Sc4In2AlN7 [C2/m], Pb substituting for Sc (site 2 of 2), 1 in 8 by TASK → calculated widest gap near the Fermi level 1.081 eV, calculated gap between filled and empty levels 0.000 eV
Ti2Zn5Si [Pbam], (100) surface, 10.9 Å film by HSE06 (remark: doubtful: it includes the strain energy of another functional's geometry) → surface energy 1.9 J/m2
CuPtBiS3 [P2_12_12_1], (001) surface, 12.5 Å film by PBEsol → surface energy 0.4 J/m2
Ta2Mo5 [R-3m] by EAM (force field) → lowest optical phonon at the zone centre (negative if imaginary) 117.2 cm⁻¹